Calculations on the gas-phase ion-pair formation e⁻ + AlCl2(StBu) → AlCl2⁻ + StBu⁺ (rearranged) + e⁻ with PBE0-D3(BJ)//ωB97X-D3(BJ) (remark: not checked against measurements) yield a thermochemical threshold at 0 K of 7.80 eV.

With rev-vdW-DF2, we obtain for the surface reaction CH3O_ads → HCHO_ads + H_ads on single-crystal W(110) (remark: this method missed its lab check) an energy barrier for the surface reaction from the adsorbed initial state of 0.85 eV.

Calculations on BeCl2(cr) (chain structure, space group Ibam, 2 formula units per primitive cell) with rev-vdW-DF2 yield a density ρ of 2.026 g/cm³, a smallest unit cell dimension of 5.159 Å, an intermediate lattice parameter of 5.227 Å, a length of the longest crystallographic axis of 9.717 Å and a lowest zone-centre optical phonon wavenumber of 77 cm^-1.

With HSE06 on r²SCAN geometries, we obtain for an O atom (bonded to 4 In; 3.37 Å from the defect) at interstitial H (charge +1; as a hydroxyl; nearest metals In at 2.5 Å, In at 2.6 Å, In at 2.9 Å, In at 3.1 Å and In at 3.3 Å) in non-crystalline In2O3 (remark: such values missed their lab check; a learned potential made the glass; the structure isn't a minimum in HSE06) a C_Q(¹⁷O) of 1.49 MHz.

With HSE, we obtain for WBe12 (I4/mmm) (at the r2SCAN equilibrium geometry) an a-axis ρ₀λ figure of merit in the constant-mean-free-path approximation of 30.0 ×10⁻¹⁶ Ω m², a (ρ₀λ)_c, constant mean free path of 18.1 ×10⁻¹⁶ Ω m² and a resistivity times electron mean free path (same λ for all states, from the directional mean of the conductivity) of 24.6 ×10⁻¹⁶ Ω m².

Calculations on an isolated neutral H–Hf atom pair (lowest state identified, spin-unrestricted SCF) with scalar-relativistic r²SCAN (remark: spin-contaminated, so the true ground state's may differ) yield a number of unpaired electrons (nα − nβ) at r = 0.35 Å of 3, a number of unpaired electrons (nα − nβ) at r = 0.4 Å of 3, a number of unpaired electrons (nα − nβ) at r = 0.45 Å of 3, a number of unpaired electrons (nα − nβ) at r = 0.9 Å of 1, a number of unpaired electrons (nα − nβ) at r = 1 Å of 1 and a number of unpaired electrons (nα − nβ) at r = 1.1 Å of 1.

With optB88-vdW//rev-vdW-DF2, we obtain for the reaction Al(Me-amd)I2* → AlI2* + Me-amd* on Al/Ni-terminated NiAl(110) (Me-amd: N,N'-dimethylacetamidinate) (remark: the same calculation in rev-vdW-DF2 missed its lab check) an energy barrier for the surface reaction from the adsorbed initial state of 0.39 eV and an apparent activation energy relative to the gas-phase reactant of -1.44 eV.

Calculations on WF6 adsorbed on bare α-Al2O3(0001) (coverage 0.73 per nm², intact) with ωB97M-V//r²SCAN+rVV10 (remark: not checked against measurements; partly dissociated, with a bond stretched by over 18%; at best metastable, as a reacted form is lower in r2SCAN+rVV10; a bond of the surface opens) yield an energy of adsorption, negative when adsorption is favorable of -2.13 eV.

Calculations on an isolated pair of neutral K and Sc atoms (lowest electronic state found) with scalar-relativistic r²SCAN yield a HOMO energy at 0.5 Å of -5.19 eV, a HOMO energy at 0.6 Å of -5.95 eV, a HOMO energy at 0.7 Å of -5.46 eV, a HOMO energy at 0.8 Å of -4.18 eV, a HOMO energy at 0.9 Å of -4.37 eV and a HOMO energy at 1 Å of -3.92 eV.

With r²SCAN, we obtain for Sb on Ga's site in wurtzite GaN (P63mc) (net spin 1 μB at charge +1 and 0 μB at charge 0) (remark: from an extrapolated curve; such values missed their lab check) an energy released on relaxing charge state 0 from the equilibrium geometry of charge state +1 to its own of 0.49 eV.

With r²SCAN+rVV10, we obtain for the reaction Sc(py)2* + 3 F* → Sc vacancy + ScF3(py)2(g) (py = pyridine) at a top Sc atom (originally bonded to 5 F) on five-coordinate site of ScF3(100) (1.62 nm² supercell) (remark: not checked against measurements; a state may be metastable; the vacancy's form may be peculiar to r2SCAN+rVV10) an energy to desorb the etch product of 4.99 eV.

Calculations on an O atom (bonded to 1 In, 1 Ga and 2 Zn; 3.18 Å from the defect) at an O vacancy holding one H (charge -1; as H on metal; the missing O was bonded to 1 Ga and 2 Zn; nearest metals Ga at 1.8 Å, Zn at 2.0 Å, Zn at 2.6 Å, Zn at 3.2 Å and Zn at 3.7 Å) in amorphous In-Ga-Zn oxide (In:Ga:Zn = 1:1:2) with HSE06 on r²SCAN geometries (remark: such values missed their lab check; a learned potential made the glass; it may ionize in a larger cell; metals trap two of the electrons, and in HSE06 such forms are almost never as stable as charge +1; includes a lasting rearrangement of the glass) yield a C_Q(¹⁷O) of 3.78 MHz.